DFT results

amorphous SiO2 (4.1 F nm⁻²), etch step (*O)SiF3 + CF3(g) → *OCF3 + SiF3(g) (CF3• breaking the last Si-O back bond, from the O side; once the site has reacted with 1 HF), Si site with initial d(Si–F) = 1.56, 1.56, 1.57 Å and d(Si–O) = 1.60 Å, 1.45 nm² supercell | RPBE//r2SCAN+rVV10 (remark: not checked against measurements; one patch of a glass that a learned potential made; one site of one small amorphous model; the surface is metastable, as it has a lower form) | adsorption energy of the unreacted molecule (negative = exothermic): 0.29 eV | overall reaction energy, separated reactants to separated products: 1.27 eV | reaction energy with products still adsorbed, relative to the separated reactants: 1.99 eV
single Co adatom on θ-TaN(0001), with a full layer of NH in the places of the next N | RPBE (remark: the same calculation in r2SCAN+rVV10 missed its lab check on metal adatoms; an idealized termination) | energy change on adsorbing an isolated atom on the surface (negative if bound): -1.998 eV
amorphous gallium zinc oxide with an atomic Ga:Zn ratio of 5:1, O atom (bonded to 3 Ga at 1.88 to 2.01 Å), undefected host, quenched structure no. 4 | r2SCAN meta-GGA (remark: such values missed their lab check; a learned potential made the glass) | oxygen-17 quadrupolar coupling C_Q: 5.88 MHz | asymmetry parameter of the nuclear quadrupole interaction: 0.36
clean CoSi2(111) surface with Si–Co–Si trilayer termination, surface Co atom (bonded to 7 Si, and to Hf of the adsorbate; 0.5 Å below the adsorbate-free surface's top heavy atom) beside intact adsorbed HfI4, surface coverage 0.91 nm⁻² | r2SCAN on r2SCAN+rVV10 geometries (remark: at best metastable, as a reacted form is lower) | Bader charge on Co in the ground state: -1.23 e | net Bader charge of the core-ionized cobalt atom, core-hole charge included: -0.91 e
bixbyite In2O3 [Ia-3], Fe on In's site, S6-symmetric In site, charge +1, 4 unpaired electrons, no free-carrier scattering, 1e20 defects/cm³ | HSE06 (partly with r2SCAN force constants) + T-matrix and Boltzmann transport (remark: the same calculation in r2SCAN missed its lab check on dopants that give free carriers; the defect's scattering is probably a little low; leaves out scattering by the defect's spin or reorientation; the change in the bonds probably reaches beyond the atoms calculated) | average defect scattering rate of 0.5 THz phonons from the force-constant difference alone: 0.019 ns⁻¹ | average defect scattering rate of 1 THz phonons from the force-constant difference alone: 0.26 ns⁻¹ | average defect scattering rate of 1.5 THz phonons from the force-constant difference alone: 1.3 ns⁻¹ | average defect scattering rate of 2 THz phonons from the force-constant difference alone: 4.1 ns⁻¹ | average defect scattering rate of 3 THz phonons from the force-constant difference alone: 45 ns⁻¹ | average defect scattering rate of 4 THz phonons from the force-constant difference alone: 66 ns⁻¹
hydroxyl-covered monoclinic HfO2(001) with a bridging OH density of 7.6 × 10¹⁴ cm⁻², surface O atom (bonded to 2 Hf, and to Si of the adsorbate; 0.1 Å below the adsorbate-free surface's top heavy atom) beside intact adsorbed SiCl4, surface coverage 0.95 nm⁻² | r2SCAN+rVV10 | smallest bonded O–Hf distance: 2.18 Å | length of the longest oxygen–hafnium bond: 2.19 Å | distance from surface O to the bonded Si atom of the adsorbate: 1.64 Å
zinc-blende gallium(III) arsenide [F-43m, No. 216], tin–hydrogen defect pair (Sn_Ga–H_i), charge +1, spin 1/2, about C3v symmetry, nucleus: Ga with 4 As at 2.44 to 2.48 Å and 1 H at 2.74 Å, 4.1 Å from the atom with the most spin, mean of 3 alike | r2SCAN on HSE06 geometries (remark: this charge is never the stable one; the isotropic part lacks core polarization; in a test radical the isotropic part was over 25% off the all-electron value) | A_iso(⁶⁹Ga): 65.3 MHz | axial hyperfine coupling constant b of ⁶⁹Ga (with A∥ = a + 2b): 3.34 MHz
amorphous Ga-Zn oxide (Ga:Zn = 1:5), O atom (neighbours Zn at 1.83 Å (which has 4 O), Zn at 1.86 Å (4 O), Zn at 1.91 Å (4 O); 2.74 Å from the defect) at an O vacancy (charge +2; the missing O was bonded to 1 Ga and 2 Zn; nearest metals Ga at 2.4 Å, Zn at 2.7 Å, Zn at 2.7 Å, Zn at 2.7 Å and Zn at 2.8 Å) | HSE06 ΔSCF on r2SCAN geometries (remark: not checked against measurements; a learned potential made the glass; without the cell's charged background, about 0.2 eV higher per unit of positive charge) | ΔEB(O 1s) with respect to the pristine-film O average: -0.71 eV